compound; space group; case; method; remark; result
Na2InGaTe4; I-42m; -; PET-OMat-S (machine-learned potential); -; lowest optical phonon frequency at Γ (imaginary shown as negative) 38.10 cm⁻¹
Ba3FeBi2O9; P-3m1; at 6 GPa; PET-OMat-S (machine-learned potential); -; lowest optical phonon frequency at Γ (imaginary shown as negative) 54.07 cm⁻¹
Ag2SnGeBr6; R3; [0001] axis strained uniaxially by -3%; DFT-PBEsol; -; lowest optical phonon frequency at Γ (imaginary shown as negative) 31.75 cm⁻¹
La2NiO2; I4/mmm; -; DFT-PBEsol; doubtful: the cell's symmetry or starting geometry may have kept it from a lower structure; lowest optical phonon frequency at Γ (imaginary shown as negative) -47.62 cm⁻¹
LiPbIrH6; F-43m; -; DFT-HSE06; -; lowest optical phonon frequency at Γ (imaginary shown as negative) 10.71 cm⁻¹
ZnHgGe2O6; R3; -; SevenNet-l3i5+D3(BJ) (machine-learned potential); -; lowest optical phonon frequency at Γ (imaginary shown as negative) 96.66 cm⁻¹
InGa2Al2As5; Imm2; -; DFT-r2SCAN; -; "lowest optical phonon frequency at Γ (imaginary shown as negative) 53.32 cm⁻¹; average κL at 300 K 20.83 W/mK; Tr(κL)/3 at 300 K with zero isotopic mass variance 21.00 W/mK"
L10 CoPt; -; ε = +2% along [001], all other strain components zero; DFT-PBEsol; -; lowest optical phonon frequency at Γ (imaginary shown as negative) 151.1 cm⁻¹
alpha-germanium monotelluride; -; strained +1.5% in shear between [0001] and [1-100]; AM05; -; lowest optical phonon frequency at Γ (imaginary shown as negative) 74.11 cm⁻¹
BaZnIn3; I4mm; -; HISS; -; lowest optical phonon frequency at Γ (imaginary shown as negative) 57.76 cm⁻¹
Sc3Zn2Ga; P-3m1; (0001)-plane biaxial strain: -0.8%; DFT-r2SCAN; -; lowest optical phonon frequency at Γ (imaginary shown as negative) 102.2 cm⁻¹
CsMgAgS2; Cmme; ε_biax = +3% in the (010) plane, all other strains zero; DFT-PBEsol; -; lowest optical phonon frequency at Γ (imaginary shown as negative) 22.04 cm⁻¹
ThCr2Si2-type LaCo2P2; -; -; DFT-r2SCAN; -; lowest optical phonon frequency at Γ (imaginary shown as negative) 116.3 cm⁻¹
YGeS; P4/nmm; -; DFT-PBEsol; -; lowest optical phonon frequency at Γ (imaginary shown as negative) 80.45 cm⁻¹
Zn7S6Se; R3m; -; DFT-r2SCAN; -; "lowest optical phonon frequency at Γ (imaginary shown as negative) 35.61 cm⁻¹; average κL at 300 K 19.10 W/mK; lattice thermal conductivity κ⊥ (normal to c) at 300 K 20.23 W/mK; Tr(κL)/3 at 300 K with zero isotopic mass variance 20.15 W/mK"
1T-vanadium diselenide; -; -; DFT (LDA); doubtful; lowest optical phonon frequency at Γ (imaginary shown as negative) 153.5 cm⁻¹